Calculated properties

formula  case  theory  remark  result
gaseous BiOCl  name: chlorooxobismuth  binary-encounter-Bethe (BEB) theory on Hartree-Fock orbitals with an ωB97M-V threshold  this method missed its lab check  peak electron-impact TICS 8.91 Å²
amorphous 1:4:1 indium-gallium-zinc oxide  H atom (of a hydroxyl; nearest O at 1.014 and 1.55 Å; its O has Ga at 1.85 Å (which has 4 O), Ga at 2.10 Å (5 O), In at 2.37 Å (5 O)) at interstitial H (charge -1; as a hydroxyl; nearest metals Ga at 2.2 Å, Ga at 2.7 Å, Ga at 2.7 Å, Ga at 2.8 Å and In at 3.0 Å)  LAK on r2SCAN geometries  such values missed their lab check, which had only other elements; a learned potential made the glass; metals trap two of the electrons, and in HSE06 such forms are almost never as stable as charge +1; includes a lasting rearrangement of the glass  ²H quadrupole coupling C_Q (eQV_zz/h) 0.164 MHz; quadrupolar asymmetry 0.09
Si0.5Ge0.5(100), with OH on each dimer's Si and H on its Ge, on alternate sides of the row  Si atom (in H2ISi; bonded to 2 H and I, and to Ge of the surface) of reacted SiH2I2 (split into H2ISi (on Ge) and I (on Si)), coverage 0.82 per nm²  r2SCAN on r2SCAN+rVV10 geometries  one random arrangement of the alloy; other products may be lower  net Bader charge of the silicon atom in the ground state 1.87 e; QTAIM charge of Si in the presence of the core hole, including the hole's charge 0.80 e; Bader electrons gained by the adsorbate upon core-hole creation (overestimates the charge transfer) 0.69
the product complex of the gas-phase silylation V(N(CH3)2)4 + SiH4 → V(N(CH3)2)3(SiH3) + HN(CH3)2  doublet  r2SCAN-D4//ωB97X-D3(BJ)  not checked against measurements  H_rel (298 K, separated reactants as zero) 59.6 kJ/mol